Simulation summary

ωB97X-D3(BJ) predicts that gaseous SeH(OSiMe3) (name: hydrido(trimethylsiloxo)selenium) has a distance between the central Se atom and a coordinating H atom of 1.474 angstrom, a d(Se–O) of 1.787 angstrom and a θ(H–Se–O) of 97 degrees.